{"compound": "LaNiGeSi", "space_group": "Cmcm", "method": "r2SCAN", "atomic volume [Å3/atom]": 19}
{"compound": "intermetallic La2Ag3In4Al", "space_group": "#115", "method": "r2SCAN", "atomic volume [Å3/atom]": 24}
{"compound": "Cm2Ti2O5S2", "space_group": "#139", "method": "r2SCAN", "atomic volume [Å3/atom]": 15}
{"compound": "Ca8Sb4H2O", "space_group": "#139", "method": "r2SCAN", "atomic volume [Å3/atom]": 24}
{"compound": "Bi4GeSe7", "space_group": "#164", "method": "r2SCAN+rVV10", "atomic volume [Å3/atom]": 28}
{"compound": "lithium neodymium promethium selenide Li3Nd2PmSe6", "space_group": "#12", "method": "r2SCAN", "atomic volume [Å3/atom]": 25}
{"compound": "Au2GaSn", "space_group": "Pmmn", "method": "r2SCAN", "atomic volume [Å3/atom]": 21}
{"compound": "potassium silver bromide K3Ag2Br7", "space_group": "#139", "method": "r2SCAN+rVV10", "atomic volume [Å3/atom]": 31}
{"compound": "cerium nickel phosphide Ce6Ni6P17", "space_group": "#217", "method": "r2SCAN", "atomic volume [Å3/atom]": 18}
{"compound": "Mg3Mn5O4(BO3)4", "space_group": "#1", "method": "r2SCAN+U", "atomic volume [Å3/atom]": 10}
{"compound": "W7Mo5", "space_group": "C2/m", "method": "r2SCAN", "atomic volume [Å3/atom]": 16}
{"compound": "intermetallic Ba3Au2Sn2", "space_group": "#12", "method": "r2SCAN", "atomic volume [Å3/atom]": 35}
{"compound": "Y8AuIn3", "space_group": "P63mc", "method": "r2SCAN", "atomic volume [Å3/atom]": 28}
{"compound": "Ca2Pd17", "space_group": "R-3m", "method": "r2SCAN", "atomic volume [Å3/atom]": 17}
{"compound": "intermetallic MgPtZn", "space_group": "#63", "method": "r2SCAN", "atomic volume [Å3/atom]": 17}
{"compound": "CH6Cl5Hg2N3", "space_group": "C2221", "method": "r2SCAN+rVV10", "atomic volume [Å3/atom]": 16}